Computed values

We ran rev-vdW-DF2 on Ir(hfac) adsorbed on Ir(211) (hfac: hexafluoroacetylacetonate) and found that its d_min(Ir_ads-Ir_surf) is 2.53 Å, its minimum bond length from adsorbed-species carbon to surface iridium is 2.12 Å, its minimum bond length from adsorbed-species oxygen to surface iridium is 2.05 Å, its Ir-O bond length of the adsorbed species is 1.98 Å, its longest O–C bond in the adsorbed species is 1.36 Å and its longest carbon-carbon bond length in the adsorbate is 1.54 Å.